Computed values

2-atom Nb cluster on hydroxylated α-Al<sub>2</sub>O<sub>3</sub>(0001), with 15.3 bridging OH per nm², unreacted with the surface | rev-vdW-DF2 (remark: the same calculation in r2SCAN+rVV10 missed its lab check; may include a change of the surface itself; rests on an intact structure that is metastable against reacting with the surface) | energy difference between heaped or upright and flat-lying structures (former minus latter): 0.54 eV